When GaBP$_2$ (R3m) is calculated with PBEsol (remark: doubtful), the calculated largest gap near E$_F$ is 0.430 eV and the calculated E$_{gap}$ (HOMO-LUMO) is 0.430 eV.

When a neutral Ge vacancy (next to 2 Ge and 2 Si) in Ge2Si7C (Cm) (30-atom cell) is calculated with PBEsol, the average outward displacement of the defect's nearest neighbors is -0.368 Å and the max. displacement of host atoms is 0.604 Å.

We ran r2SCAN on a Sn substitutional on Sb (Sn$_\text{Sb}$) in In$_3$P$_2$Sb (P3m1) (sublattice concentration 1/4) (remark: doubtful: the moment doesn't fit the electron count, so bands are partly filled on this k-mesh) and found that its total spin moment m$_s$ of the cell is 0.666 μB and its max. atomic spin moment m$_s$ is 0.143 μB.

We ran PBEsol on the (110) surface of Sc2PtZn (Fm-3m) (4.6 Å film) and found that its work function φ is 3.6 eV.

We ran LAK on InGaP2 (P3m1) (remark: doubtful: it includes the strain energy of another functional's geometry) and found that its E$_{form}$ is -0.5 eV atom⁻¹.

We ran PBE on ordered Ba$_{1.5}$Sr$_{0.5}$Bi (Immm) and found that its volume per atom is 45 Å³ per atom.

When a P substitutional on C (P$_\text{C}$) (site 2 of 2) in ε-Fe2N-type W$_2$C (sublattice concentration 1/9) is calculated with PBE, the substitution energy is 2.2 eV.

We ran PBE+D3(BJ) on ordered In$_{0.25}$Ga$_{0.5}$Al$_{0.25}$P (010) (Cm) (7.9 Å thick film) and found that its calculated smallest direct gap is 1.697 eV.

We ran PBEsol on a P substitutional on S (P$_\text{S}$) in rock-salt CaS (12.5% P substitution) and found that its total spin moment m$_s$ of the cell is 0.906 μB and its max. atomic spin moment m$_s$ is 0.414 μB.

When IrPtGeSi (Pmc2$_1$) is calculated with MACE-MPA-0 (machine-learned potential), the shear modulus (VRH average) is 72.41 GPa and the modulus of elasticity (Hill average) is 193.3 GPa.

When MgGeTiSnO$_6$ (R3) is calculated with PBE (remark: doubtful), the directional harmonic mean hole mass ⟨1/m$_h$*⟩⁻¹ is 2.292 mₑ.

We ran PBE on a S substitutional on F (S$_\text{F}$) (4-fold site) in SrCdF$_4$ (R$\bar{3}$m) (sublattice concentration 1/16) and found that its calculated largest gap near E$_F$ is 2.037 eV and its calculated E$_{gap}$ (HOMO-LUMO) is 0.985 eV.